Computed values

crystal & space group & method & result \\
\hline
Sr₁₁Ru₁₀O₃₃ & #2 & r²SCAN & shortest Ru–O bond length 1.84 Å; shortest Sr–O bond length 2.51 Å \\
Ag₃CuF₈ & #21 & r²SCAN & shortest Cu–F bond length 1.90 Å; shortest Ag–F bond length 2.10 Å \\
V6GeSi & Pm-3 & r²SCAN & shortest V–V distance 2.30 Å; shortest V–Si bond length 2.62 Å; shortest V–Ge bond length 2.64 Å \\
Nb₂Cu & #69 & r²SCAN & shortest Nb–Cu bond length 2.70 Å \\
Hf2Pd2AlSb & I-42d & r²SCAN & shortest Hf–Pd bond length 2.64 Å; shortest Pd–Al bond length 2.68 Å; shortest Pd–Sb bond length 2.73 Å \\
Li₄Ni₃SnO₈ & #12 & r2SCAN+U & shortest Ni–O bond length 1.92 Å; shortest Sn–O bond length 2.03 Å; shortest Li–O bond length 2.04 Å \\
KCu2OsBr8 & P-1 & r2SCAN+rVV10 & shortest Cu–Br bond length 2.35 Å; shortest Os–Br bond length 2.45 Å; shortest K–Br bond length 3.30 Å \\
Tl₂PaPuS₄ & #10 & r2SCAN+rVV10 & shortest Pa–S bond length 2.73 Å; shortest Pu–S bond length 2.82 Å; shortest Tl–S bond length 3.20 Å \\
C₁₂H₁₂N₄O₄Zn & #2 & r2SCAN+rVV10 & shortest C–H bond length 1.08 Å; shortest O–N bond length 1.23 Å; shortest C–N bond length 1.34 Å; shortest C–C distance 1.38 Å; shortest Zn–N bond length 2.03 Å \\
Cu₂ZrSe₂S & #12 & r²SCAN & shortest Cu–S bond length 2.24 Å; shortest Cu–Se bond length 2.38 Å; shortest Zr–Se bond length 2.59 Å \\
Pd₂GeO₆ & #12 & r2SCAN+rVV10 & shortest Ge–O bond length 1.90 Å; shortest Pd–O bond length 2.00 Å \\
Tl2MgCrF6 & I4/mmm & r2SCAN+U & shortest Cr–F bond length 1.99 Å; shortest Mg–F bond length 2.00 Å; shortest Tl–F bond length 2.92 Å \\